DFT results

[B2GP-PLYP-D3(BJ)//ωB97X-D3(BJ)] the gas-phase dissociative electron attachment e⁻ + Nb(NtBu)Br2 → NbBr2⁻ + NtBu (remark: not checked against measurements; a ground state's spin is unsure): thermochemical threshold energy at 0 K = 4.23 eV
[r2SCAN-D4//ωB97X-D3(BJ)] the gas-phase dissociative ionization e⁻ + SnMe3F → SnMe2F + CH3⁺ + 2 e⁻ (remark: not checked against measurements): thermochemical threshold energy at 0 K = 12.82 eV
[B2GP-PLYP-D3(BJ)//ωB97X-D3(BJ)] gas-phase ion-pair formation e⁻ + WOF4(OMe2) → WOF3(OMe2)⁺ + F⁻ + e⁻ (remark: not checked against measurements): thermochemical threshold energy at 0 K = 9.06 eV
[PBE0-D3(BJ)//ωB97X-D3(BJ)] the gas-phase dissociative electron attachment e⁻ + CHClBrI → CClBrI⁻ + H (remark: not checked against measurements): thermochemical threshold energy at 0 K = 1.61 eV
[r2SCAN-D4//ωB97X-D3(BJ)] BCl(NH2) + Cl⁺ + 2e⁻ channel in the electron ionization of gas-phase BCl2(NH2) (remark: not checked against measurements): thermochemical threshold energy at 0 K = 18.06 eV
[B2GP-PLYP-D3(BJ)//ωB97X-D3(BJ)] dissociative electron capture by gaseous TiCl3(OAc) to give TiCl2(OAc) + Cl⁻ (remark: not checked against measurements): thermochemical threshold energy at 0 K = -0.11 eV
[CCSD(T)//ωB97X-D3(BJ)] Cl⁻ + SnBr⁺ ion-pair channel of gas-phase SnClBr under electron impact (remark: not checked against measurements): thermochemical threshold energy at 0 K = 7.43 eV
[B2GP-PLYP-D3(BJ)//ωB97X-D3(BJ)] the gas-phase dissociative electron attachment e⁻ + InF3(SMe2) → InF2(SMe2) + F⁻ (remark: not checked against measurements): thermochemical threshold energy at 0 K = 1.33 eV
[B2GP-PLYP-D3(BJ)//ωB97X-D3(BJ)] the gas-phase dissociative electron attachment e⁻ + SnCl2(OEt) → SnCl2 + OEt⁻ (remark: not checked against measurements): thermochemical threshold energy at 0 K = -0.29 eV
[CCSD(T)//ωB97X-D3(BJ)] gas-phase dissociative ionization e⁻ + SbH2Me → SbH2⁺ + CH3 + 2 e⁻ (remark: not checked against measurements): thermochemical threshold energy at 0 K = 10.95 eV
[B2GP-PLYP-D3(BJ)//ωB97X-D3(BJ)] gas-phase ion-pair formation e⁻ + SbPhCl2 → SbPhCl⁺ + Cl⁻ + e⁻ (remark: not checked against measurements): thermochemical threshold energy at 0 K = 7.16 eV
[r2SCAN-D4//ωB97X-D3(BJ)] the gas-phase ion-pair formation e⁻ + CF2ClI → CF2I⁺ + Cl⁻ + e⁻ (remark: not checked against measurements): thermochemical threshold energy at 0 K = 7.83 eV
[r2SCAN-D4//ωB97X-D3(BJ)] dissociative electron ionisation of an isolated CH2FBr molecule into CHFBr⁺, atomic hydrogen and 2 outgoing electrons: thermochemical threshold energy at 0 K = 12.38 eV
[ωB97M-V//ωB97X-D3(BJ)] the gas-phase dissociative electron attachment e⁻ + BCl2(AsH3) → BCl2⁻ + AsH3 (remark: not checked against measurements): thermochemical threshold energy at 0 K = -1.05 eV
[PBE0-D3(BJ)//ωB97X-D3(BJ)] the gas-phase ion-pair formation e⁻ + WF4 → WF3⁺ + F⁻ + e⁻ (remark: not checked against measurements; a ground state's spin is unsure): thermochemical threshold energy at 0 K = 10.50 eV
[CCSD(T)//ωB97X-D3(BJ)] dissociative electron capture by gaseous ReO3Br to give ReO3 + Br⁻ (remark: not checked against measurements; some of this molecule's thresholds have a large triples correction): thermochemical threshold energy at 0 K = 0.30 eV
[r2SCAN-D4//ωB97X-D3(BJ)] MoHCl2 + Cl⁺ + 2e⁻ channel in the electron ionization of gas-phase MoHCl3 (remark: not checked against measurements): thermochemical threshold energy at 0 K = 17.09 eV
[PBE0-D3(BJ)//ωB97X-D3(BJ)] gas-phase dissociative ionization e⁻ + MoMeF4 → MoMeF3⁺ + F + 2 e⁻ (remark: not checked against measurements): thermochemical threshold energy at 0 K = 12.74 eV
[PBE0-D3(BJ)//ωB97X-D3(BJ)] gas-phase dissociative ionization e⁻ + SiH2MeCl → SiHMeCl⁺ + H + 2 e⁻ (remark: not checked against measurements): thermochemical threshold energy at 0 K = 11.03 eV
[CCSD(T)//ωB97X-D3(BJ)] gas-phase dissociative electron attachment e⁻ + AcOEt → CH3C(O)OCH2 + CH3⁻, parent molecule: ethyl acetate (remark: not checked against measurements; a structure keeps a stray imaginary mode): thermochemical threshold energy at 0 K = 3.74 eV
[B2GP-PLYP-D3(BJ)//ωB97X-D3(BJ)] gas-phase electron-impact dissociative ionization Cu(OH)2 + e⁻ → OH⁺ + Cu(OH) + 2e⁻ (remark: not checked against measurements; the double hybrid and the other functionals disagree): thermochemical threshold energy at 0 K = 15.22 eV
[CCSD(T)//ωB97X-D3(BJ)] Cl⁻ + LuO⁺ ion-pair channel of gas-phase LuOCl under electron impact (remark: not checked against measurements): thermochemical threshold energy at 0 K = 7.60 eV
[B2GP-PLYP-D3(BJ)//ωB97X-D3(BJ)] the gas-phase ion-pair formation e⁻ + MnOBr → MnO⁺ + Br⁻ + e⁻ (remark: not checked against measurements): thermochemical threshold energy at 0 K = 8.49 eV
[CCSD(T)//ωB97X-D3(BJ)] dissociative electron attachment to gas-phase C2HF5 yielding CHF2CF2⁻ + F, parent molecule: pentafluoroethane (remark: not checked against measurements): thermochemical threshold energy at 0 K = 3.76 eV
[ωB97M-V//ωB97X-D3(BJ)] CF3⁻ + B DEA channel of gaseous B(CF3) (remark: not checked against measurements): thermochemical threshold energy at 0 K = 1.62 eV
[PBE0-D3(BJ)//ωB97X-D3(BJ)] gas-phase dissociative ionization e⁻ + MoCl5(OMe2) → MoCl4(OMe2)⁺ + Cl + 2 e⁻ (remark: not checked against measurements): thermochemical threshold energy at 0 K = 9.94 eV
[B2GP-PLYP-D3(BJ)//ωB97X-D3(BJ)] the gas-phase ion-pair formation e⁻ + Fe(PF3) → Fe⁺ + PF3⁻ + e⁻ (remark: not checked against measurements; a ground state's spin is unsure): thermochemical threshold energy at 0 K = 8.23 eV
[B2GP-PLYP-D3(BJ)//ωB97X-D3(BJ)] dissociative electron capture by gaseous MoF4(OH) to give MoF3(OH) + F⁻ (remark: not checked against measurements): thermochemical threshold energy at 0 K = 0.98 eV
[B2GP-PLYP-D3(BJ)//ωB97X-D3(BJ)] dissociative electron ionisation of an isolated WCl4(NH2) molecule into WCl3(NH2)⁺, atomic chlorine and 2 outgoing electrons (remark: not checked against measurements): thermochemical threshold energy at 0 K = 10.69 eV
[r2SCAN-D4//ωB97X-D3(BJ)] dissociative electron capture by gaseous RhO2 to give RhO + O⁻ (remark: not checked against measurements): thermochemical threshold energy at 0 K = 3.14 eV
[r2SCAN-D4//ωB97X-D3(BJ)] gas-phase dissociative electron attachment e⁻ + GeMe2(CF3) → GeMe(CF3) + CH3⁻ (remark: not checked against measurements): thermochemical threshold energy at 0 K = 2.19 eV
[ωB97M-V//ωB97X-D3(BJ)] dissociative electron attachment to gas-phase WCl2Br2 yielding WClBr2⁻ + Cl (remark: not checked against measurements): thermochemical threshold energy at 0 K = 1.79 eV